DFT results

We ran r2SCAN + Landauer transport on Ru-site Si in the Σ5 (310)/[001] symmetric tilt GB of RuAl with the CsCl structure (3.55 solute atoms/nm²) (remark: this method missed its lab check on pure metals' clean boundaries; may not be converged) and found that its solute-induced increase in specific grain boundary resistance is -0.080 fΩ m², its RA is 2.31 fΩ m², its mean electron reflection probability is 75.1 % and its areal Landauer conductance is 0.3248 ×10¹⁵ S/m². When N at the Σ9 (221)[1-10] symmetric tilt grain boundary in fcc Cu (interstitial segregant, 1.3 atoms/nm² of boundary) is calculated with LAK + Landauer transport (remark: the same calculation in r2SCAN missed its lab check on pure metals' clean boundaries; may not be converged), the solute-induced increase in specific grain boundary resistance is 0.157 fΩ m², the RA is 0.411 fΩ m², the mean electron reflection probability is 31.8 % and the areal Landauer conductance is 0.7747 ×10¹⁵ S/m². When Ti_Al substitution at the Σ3 (112)[1-10] STGB in CsCl-type NiAl (4.98 solute atoms/nm²) is calculated with LAK + Landauer transport (remark: the same calculation in r2SCAN missed its lab check on pure metals' clean boundaries; may not be converged), the solute-induced increase in specific grain boundary resistance is 0.467 fΩ m², the RA is 0.773 fΩ m², the mean electron reflection probability is 44.7 % and the areal Landauer conductance is 0.5783 ×10¹⁵ S/m². When O at the Σ11 (113)[1-10] symmetric tilt grain boundary in bcc Mo (interstitial, 3.04 solute atoms per nm²) is calculated with PBEsol + Landauer transport (remark: the same calculation in r2SCAN missed its lab check on pure metals' clean boundaries; may not be converged), the solute-induced increase in specific grain boundary resistance is 0.199 fΩ m², the RA is 1.02 fΩ m², the mean electron reflection probability is 56.1 % and the areal Landauer conductance is 0.5522 ×10¹⁵ S/m². When the C-doped (10-13)[1-210] symmetric tilt grain boundary in hcp Ru (interstitial segregant, 1.5 atoms/nm² of boundary) is calculated with PBEsol + Landauer transport (remark: the same calculation in r2SCAN missed its lab check on pure metals' clean boundaries; may not be converged), the solute-induced increase in specific grain boundary resistance is 0.006 fΩ m², the RA is 0.326 fΩ m², the mean electron reflection probability is 36.4 % and the areal Landauer conductance is 1.115 ×10¹⁵ S/m². When Co at the Σ7 (321) symmetric tilt boundary with a [-111] tilt axis in bcc tungsten (sitting substitutionally on W positions, solute excess counted as 1.06 solute atoms per nm²) is calculated with PBEsol + Landauer transport (remark: the same calculation in r2SCAN missed its lab check on pure metals' clean boundaries; what a magnetic solute adds depends strongly on the functional; the functionals differ on the solute's moment; may not be converged; its magnetic state is unsure), the solute-induced increase in specific grain boundary resistance is 0.050 fΩ m², the RA is 1.16 fΩ m², the mean electron reflection probability is 51.4 % and the areal Landauer conductance is 0.4442 ×10¹⁵ S/m². When N-decorated Σ11 (113)[1-10] STGB of FCC Rh (interstitial segregant, 2.78 atoms/nm² of boundary) is calculated with LAK + Landauer transport (remark: the same calculation in r2SCAN missed its lab check on pure metals' clean boundaries; may not be converged), the solute-induced increase in specific grain boundary resistance is 0.085 fΩ m², the RA is 0.271 fΩ m², the mean electron reflection probability is 39.2 % and the areal Landauer conductance is 1.448 ×10¹⁵ S/m². We ran LAK + Landauer transport on Al substituting for Si at the Σ5 (310)[001] symmetric tilt grain boundary in fluorite CoSi2 (1.12 solute atoms/nm²) (remark: the same calculation in r2SCAN missed its lab check on pure metals' clean boundaries; a lower structure may exist; may not be converged) and found that its solute-induced increase in specific grain boundary resistance is -0.010 fΩ m², its RA is 2.46 fΩ m², its mean electron reflection probability is 65.9 % and its areal Landauer conductance is 0.2682 ×10¹⁵ S/m².